Q: What does r²SCAN give for a Ga atom (bonded to 5 O; 3.83 Å from the defect) at an O vacancy (charge +2; the missing O was bonded to 1 Ga and 2 Zn; nearest metals Zn at 1.9 Å, Zn at 2.0 Å, Ga at 2.2 Å, Zn at 3.3 Å and Ga at 3.5 Å) in InGaZnO₄ (amorphous, low density, 5.24 g/cm³) (remark: such values missed their lab check; a learned potential made the glass)?
A: The quadrupole coupling C_Q of ⁷¹Ga is 16.5 MHz and the field-gradient asymmetry η is 0.78.

Q: What does r²SCAN give for a vacancy–C defect pair (v_N–C_N) in beta-silicon nitride [No. 176] (lowest-energy configuration for each charge state) (remark: not checked against measurements)?
A: The transition level above valence band (0/-1) is 2.85 eV, the pressure coefficient of the transition level's height above the valence band (0/-1) is 1 meV/GPa and the pressure coefficient of the transition level's depth below the conduction band (0/-1) is 13 meV/GPa.

Task: estimate the harmonic transition-state theory on RPBE//rev-vdW-DF2 result for the conversion of adsorbed Ir(CH₂CHCH₂)₃ and adsorbed hydrogen into adsorbed Ir(CH₂CHCH₂)₂ and adsorbed CH₃CHCH₂ on Ir(211) (remark: a much lower path may exist; only an estimate, as no saddle converged).
Answer: log10 of the forward rate constant in s⁻¹ (200 °C, per site at unit coverages) -6.0, log10 of the forward rate constant in s⁻¹ (300 °C, per site at unit coverages) -2.5, log10 of the forward rate constant in s⁻¹ (400 °C, per site at unit coverages) -0.1 and log10 of the backward rate constant in s⁻¹ (300 °C, per site at unit coverages) -12.0

Task: estimate the RPBE//r2SCAN+rVV10 result for the reaction AsH2C(CH3)3(g) → AsHC(CH3)3* + H* (dissociative adsorption; AsHC(CH3)3 goes to the Ga atom and H to the As atom) at a threefold atom at the trench's edge and the dimer atom that it bears (bare Ga and bare As) on clean GaAs(001)-β2(2×4) (2.55 nm² cell) (remark: not checked against measurements).
Answer: adsorption energy before reaction (negative if bound) -0.10 eV and reaction energy (from the separated reactants to the product) 0.19 eV

Q: What does r²SCAN give for Sb on Cu's site in Cu [Fm-3m] (remark: the same calculation in PBEsol missed its lab check)?
A: The relaxation volume is 11.6 Å³, the slope of the formation energy with tensile biaxial strain in the (111) plane is -152 meV/% and the slope of the formation energy with tensile strain under uniaxial stress along [100] is -20 meV/%.

Q: What does LDA give for columnar-ordered Sc-substituted wurtzite AlN (Sc on 25% of cation sites, filled columns parallel to the c axis) (Al₃₆Sc₁₂N₄₈ periodic cell, no epitaxial constraint, relaxed lattice)?
A: The static permittivity perpendicular to c (at fixed strain) is 9.44 and the static permittivity along c (at fixed strain) is 12.29.

Q: What does r2SCAN+rVV10//rev-vdW-DF2 give for Al(C2H5)2Cp adsorbed on Al-terminated Al3Ta(110) (remark: the same calculation in rev-vdW-DF2 missed its lab check; some starts fell apart, so it may be short-lived)?
A: The formation energy (against Al(C2H5)2Cp(g)) is -0.87 eV and the formation energy (against Al(s), CH4(g) and H2(g)) is 8.80 eV.

Q: What does rev-vdW-DF2 with HSE06 band edges give for In-site Ir in InAs (indium(III) arsenide) (μi = μi(pure element) for every species) (remark: not checked against measurements)?
A: The formation energy with Fermi level in mid gap is 1.62 eV and the most stable charge with Fermi level in mid gap is 1 e.

Q: What does HSE06 on r2SCAN geometries give for an O atom (bonded to 1 In and 3 Zn; 3.10 Å from the defect) at interstitial H (charge -1; as a hydroxyl; nearest metals In at 2.6 Å, In at 2.6 Å, Zn at 2.7 Å, In at 2.7 Å and In at 2.9 Å) in a-In-Zn-O (cation ratio In:Zn = 1:1) (remark: such values missed their lab check; a learned potential made the glass; it may ionize in a larger cell; metals trap two of the electrons, and in HSE06 such forms are almost never as stable as charge +1; the sign means little, as η is near 1)?
A: The quadrupole coupling C_Q of ¹⁷O is -2.70 MHz.

Task: estimate the HSE06 ΔSCF on r2SCAN+rVV10 geometries result for an I atom (no bond to the surface; accepting 3 H bonds from O) of reacted HI (split into I (with no bond to the surface) and H (on O)) on hydroxyl-covered (0001) face of alpha-Al₂O₃ bearing 15.3 bridged OH groups per square nanometre (adsorbate coverage of 0.73 per nm²) (remark: its lab check passed, but had no case like this; other products may be lower).
Answer: core-level I 3d5/2 binding energy (from the vacuum level of the adsorbate-free surface, calibrated to one measured line) 622.61 eV

Task: estimate the PBE0-D3(BJ) on r2SCAN+rVV10 geometries result for the reaction Si-N + NH3 → Si-NH2 + H-N of one molecule with one Si-N bond in amorphous SiBCN with 8 at.% H (Si₂₈B₂₄N₅₄C₈H₁₀ model) (cleavage of one typical 1.67 Å bond between the attacked Si (bonded to 3 N, 1 C) and N (bonded to 3 Si, at 124° and 140° to the cleaved bond)) (remark: the glass is a bond-switching model; this glass's gap and easiest reactions may be those of defects; the attacked bond doesn't fully break).
Answer: calculated gap of the cell at Γ (at the transition state) 3.89 eV and calculated gap of the cell at Γ (in the product) 3.88 eV

Q: What does ωB97M-V//ωB97X-D3(BJ) give for the gas-phase insertion pathway from TiCl₄ + SiH₂ to Ti(SiH₂Cl)Cl₃ (remark: this method missed its lab check on transition metals' reaction enthalpies)?
A: The reaction enthalpy at 298 K is -163.3 kJ/mol, the Gibbs energy of reaction at 100 °C and 1 bar is -112.8 kJ/mol, the Gibbs energy of reaction at 200 °C and 1 bar is -98.0 kJ/mol, the Gibbs energy of reaction at 300 °C and 1 bar is -83.0 kJ/mol and the Gibbs energy of reaction at 400 °C and 1 bar is -68.1 kJ/mol.

Q: What does optB88-vdW on rev-vdW-DF2 geometries give for an ordered monolayer of the thiol C11H24S (R-SH → RS* + H*, R = undecyl, H* on a surface anion) on pristine (001) facet of monoclinic-phase WO₃ (remark: not checked against measurements; a small difference, which magnifies errors; at one density or more, protons moved, so the layer isn't quite the equation's product)?
A: The reaction energy per added molecule (on going from 1.84 to 3.69 per nm², negative if favourable) is -2.4 eV.

Q: What does r2SCAN-D4/SMD//B3LYP-D4 with 12 explicit outer waters give for the complexation equilibrium [CrF(H₂O)₅]²⁺ + F⁻ ⇌ [CrF₂(H₂O)₄]⁺ + H₂O in water (remark: the same calculation in ωB97M-V/SMD missed its lab check; the method's mean absolute error on like measurements is 1.9 log units)?
A: The log10 of the binding constant at 25 °C is 2.9.

Q: What does rev-vdW-DF2 give for Rh(211) with adsorbed SiH₃OC(CH₃)(CHC(CH₃)(O)) (remark: this method missed its lab check on binding energies; a lower, chelated state may have been missed)?
A: The harmonic free energy of adsorption at 10 Pa (200 °C) is -0.96 eV, the harmonic free energy of adsorption at 10 Pa (300 °C) is -0.67 eV and the harmonic free energy of adsorption at 10 Pa (400 °C) is -0.37 eV.

Q: What does r2SCAN+rVV10 on rev-vdW-DF2 geometries give for an ordered monolayer of the alkyne C14H26 (R-C≡CH → RCC* + ½ H2, R = dodecyl) on clean Mo(110) single-crystal surface (Γ = 4.77 molecules nm⁻², 1/cell) (remark: this kind of calculation missed its lab check; such changes were mostly too negative)?
A: The change in work function on coating is -0.88 eV.

Task: estimate the r2SCAN on HSE06 geometries result for interstitial C in 3C-silicon carbide [No. 216] (3C polytype, charge 0, spin 1, about D2d symmetry, nucleus: Si with 4 C at 1.78 to 1.89 Å, 1.78 Å from the atom with the most spin, mean of 4 alike) (remark: the isotropic part lacks core polarization).
Answer: isotropic ²⁹Si hyperfine coupling a -49.5 MHz and axial ²⁹Si hyperfine coupling b (A∥ = a + 2b) -4.01 MHz

Q: What does PBE0-D3(BJ)//ωB97X-D3(BJ) give for gaseous HfI3⁻ (singlet, anion of: hafnium triiodide) (remark: a ground state's spin is unsure)?
A: The electronic energy of the triplet relative to the singlet is 0.00 eV.

Task: estimate the r2SCAN+rVV10//rev-vdW-DF2 result for ring-opening reaction of cyclo[CCCH₂CH₂CH(O)CH]* to adsorbed CCH₂CH₂CH(O)CHC over W(110) (remark: the same calculation in rev-vdW-DF2 missed its lab check).
Answer: activation barrier from the adsorbed reactant 0.76 eV

Task: estimate the B2GP-PLYP-D3(BJ)//ωB97X-D3(BJ) result for gaseous W(C6H6)2 (name: bis(benzene)tungsten) (remark: not checked against measurements).
Answer: vertical ionization energy 5.34 eV and adiabatic ionization energy 5.40 eV

Task: estimate the B2GP-PLYP-D3(BJ)//ωB97X-D3(BJ) result for gas-phase negative ion formation via e⁻ + PFBr → PBr + F⁻ (remark: not checked against measurements).
Answer: thermochemical threshold energy at 0 K 1.36 eV

Q: What does LAK + Boltzmann transport with a constant mean free path give for ZrBe5 [P6/mmm] (r2SCAN structure) (remark: the same calculation in r2SCAN missed its lab check)?
A: The apparent carrier density from the size of the mean Hall coefficient at 295 K is 0.962 ×10²² cm⁻³ and the Hall mobility at 295 K per nm of mean free path is 3.37 cm²/(V s).

Q: What does rev-vdW-DF2 give for Sn_Se in free-standing monolayer 1T-PtSe₂ (remark: such values missed their lab check)?
A: The transition level above valence band (+1/0) is 0.17 eV, the transition level below conduction band (+1/0) is 1.13 eV, the transition level relative to the vacuum level (+1/0) is -5.69 eV, the transition level above valence band (0/-1) is 0.98 eV, the transition level below conduction band (0/-1) is 0.32 eV and the transition level relative to the vacuum level (0/-1) is -4.88 eV.

Task: estimate the rev-vdW-DF2//r2SCAN+rVV10 result for the reaction Zr(HCOO)3* + F* + HCOOH(g) → Zr(HCOO)4* + HF(g) at a top Zr atom (originally bonded to 6 F) on (100)-oriented β-ZrF₄ surface (simulation cell with a 1.54 nm² cross-section parallel to the surface) (remark: not checked against measurements; a state may be metastable).
Answer: reaction energy of the ligand's uptake 0.69 eV